First-principles data

alpha-V2O5 (Pmmn), Sb substituting for V, 1 in 8
functional: r²SCAN
calculated largest energy gap near the Fermi level: 1.531 eV
calculated electronic gap between occupied and empty levels: 1.531 eV
lab value: undoped V2O5 (Pmmn): band gap 2.24 eV (single crystal)